Calculations on trirutile magnesium ditantalate with G0W0@r2SCAN, before the exciton yield a calculated G0W0 band gap without excitonic effects of 4.85 eV.
With r2SCAN+DMFT at 600 K with a fixed double counting, we obtain for Zr<sub>3</sub>Ti<sub>2</sub>Ga<sub>3</sub> (P6<sub>3</sub>/mcm, #193) (remark: with mostly assumed scattering) a κ<sub>el</sub> (DMFT, PM phase, T = 600 K) of 12.5 W/m·K.
Calculations on RaCu<sub>2</sub>O<sub>2</sub> (I4<sub>1</sub>/amd, #141) with HSE06 yield a κ<sub>L</sub> along the highest-κ<sub>L</sub> direction (BTE, HSE06, 300 K) of 3.55 W/m·K.
With r2SCAN with independent particles and HSE06's gap, we obtain for gamma-Bi<sub>2</sub>MoO<sub>6</sub> (gap: HSE06, wavelength: 589, thickness: 500) a variation of the optical absorption onset with polarisation of 0.27 eV, an absorption coefficient at 589 nm of 0.00 per μm, a maximum theoretical power conversion efficiency (PCE) of a solar absorber layer 500 nm thick of 1.0 %, a high-frequency dielectric constant ε<sub>∞</sub> in the independent-particle approximation of 5.64 and an Abbe's number of 19.0.
Calculations on Sc<sub>2</sub>GeTe<sub>4</sub> (C2/m, #12) with r2SCANh yield a cell volume per atom of 30.0 Å3/atom.
With Boltzmann equation in the hybrid HSE06, we obtain for chromium(III) vanadate-III (temperature: 300) an average fractional linewidth Γ/ω at T = 300 K from the HSE06 phonon BTE of 0.66 % and a coherence (tunnelling) conductivity normalised to total κ<sub>L</sub> at 300 K (HSE06 + BTE) of 0.85 %.
With phonons alone in PBEsol, with the spins held in order, at 300 K, we obtain for CoRu3 (P-6m2) a phonon-limited electron mean free path at 300 K of 6.4 nm and an intrinsic (phonon-limited) resistivity ρ at 300 K of 9.82 μΩ-cm.
Calculations on ordered Hf<sub>0.2</sub>Ti<sub>0.8</sub>Te<sub>2</sub> (P-3m1, #164) with r2SCAN+rVV10 yield a cell volume per atom of 27.9 Å3/atom.
Calculations on Nd<sub>3</sub>TmO<sub>6</sub> (R-3, #148) with r²SCAN yield a bulk modulus of 140 GPa.
With r2SCAN+U, we obtain for GdCuO<sub>2</sub> (R-3m, #166) a cell volume per atom of 16.1 Å3/atom.
With strained cells' stresses (r2SCAN+rVV10), we obtain for CsGaS2-mC16 (C2/c) a longitudinal modulus used as AMSET input of 31 GPa.
With r²SCAN, we obtain for Zr<sub>2</sub>NiP (P2<sub>1</sub>/m, #11) a spectral bandwidth of optical hyperbolicity of 0.00 eV, a C*<sub>ab</sub> of 5, a lightness index L* of 71, a CIELAB a* of 4, a CIELAB yellow-blue coordinate b* of -2 and a minimum principal-axis plasma energy ħω_p,min of 2.02 eV.
Calculations on BaCaTi<sub>2</sub>O<sub>6</sub> (I4mm, #107) with HSE06 yield a magnetic moment per atom of 0.00 μB/atom.
With r²SCAN, we obtain for DyAgTe<sub>2</sub> (P-42<sub>1</sub>m, #113) an enthalpy of formation of -1.09 eV per atom.
With r²SCAN, we obtain for Ba<sub>2</sub>Zn<sub>2</sub>As<sub>3</sub> (C2/m, #12) a theoretical density of 5.61 g/cm^3, an energy above the convex hull of competing phases of 21 meV per atom and a cohesive energy of 3.19 eV per atom.
With r²SCAN, we obtain for Sr<sub>3</sub>AlO (Pm-3m, #221) a cell volume per atom of 27.6 Å3/atom.
Calculations on descloizite (lead zinc vanadate hydroxide) with r2SCAN+U yield a modulus of rigidity (G) of 38 GPa and an E of 99 GPa.
With HSE06, on the structure from r2SCAN, we obtain for ferroelectric lithium metaniobate an ε<sub>∞</sub> (HSE06) of 4.57. As measured, LiNbO3 (R3c) has an electronic permittivity of 4.5 (single crystal, at 1060 nm, square of refractive index at 1.06 um).
With r²SCAN, we obtain for 312 MAX phase Ti<sub>3</sub>GeC<sub>2</sub> an electrical resistivity at 300 K of 16.9 μΩ-cm. In experiments on it, the resistivity is 28 μΩ cm (MAX phase, 300 K, residual resistivity ratio 5.6).
Calculations on Y2TeSe2 (Immm) with G0W0 with spin-orbit coupling yield a calculated E<sub>g</sub> of 2.50 eV.
With r2SCAN+rVV10, we obtain for the CaNi<sub>3</sub>(10-11) surface (R-3m, #166) an E<sub>surf</sub> of 1.67 J m-2.
With r²SCAN, we obtain for TiWSe (P4/nmm, #129) a cell volume per atom of 18.0 Å3/atom.
Calculations on Cu<sub>2</sub>InBS<sub>4</sub> (I-4, #82) with PBEsol, with HSE06's band energies yield an acoustic phonon contribution to electron resistivity (to the nearest 5%) of 5 %, an electron transport lifetime τ<sub>tr</sub> of 67 fs, a μ<sub>n</sub> from full matrix elements, maximum over axes of 460 cm²/(V s), a magnitude of the Seebeck coefficient at an electron concentration of 10¹⁸ cm⁻³ in that model of 290 uV/K, an n-type density-of-states effective mass from HSE06 bands of 0.25 m0 and an in-plane (basal) mobility of electrons in a uniaxial crystal of 460 cm²/(V s).
Calculations on SnSi3 (P-4m2) with r²SCAN yield a cell volume per atom of 23.4 Å3/atom.